DFT results

Mo2Si3 [I4/mmm] was studied in GGA-PBEsol, where its net moment equals 0.00 μB per atom.
Ga5Al7O17 [Cm] was studied in r²SCAN, where its net moment equals 0.00 μB per atom.
Li3Y3W2O12 (lithium yttrium tungsten oxide) [Ia-3d, No. 230] was studied in r²SCAN, where its net moment equals 0.00 μB per atom.
Cu3BeTe4 [I-42m] was studied in r2SCAN+rVV10, where its net moment equals 0.00 μB per atom.
Ge3SeS2 [P3m1] was studied in r²SCAN, where its net moment equals 0.00 μB per atom.
Within r2SCAN+U, LiSnMoF6 (lithium tin molybdenum fluoride) [P-31c, No. 163] (remark: the magnetic order is undecided) is found to have a net moment of 0.33 μB per atom.
Nd2ReC2 (neodymium rhenium carbide) [Pnma, No. 62] was studied in r²SCAN (remark: 4f moments left out), where its net moment equals 0.00 μB per atom.
BaSiF6 [R-3] was studied in r²SCAN, where its net moment equals 0.00 μB per atom.
BiSbS4 [C2/m, No. 12] was studied in r2SCAN+rVV10, where its net moment equals 0.00 μB per atom.
Within r2SCAN+rVV10, LiGaAlAsTe2 [Cmc2_1, No. 36] is found to have a net moment of 0.00 μB per atom.
CH [Pnma, No. 62] was studied in r2SCAN+rVV10, where its net moment equals 0.00 μB per atom.
Sc3PbBiTe (scandium lead bismuth telluride) [P6_3mc, No. 186] was studied in r2SCAN+rVV10, where its net moment equals 0.00 μB per atom.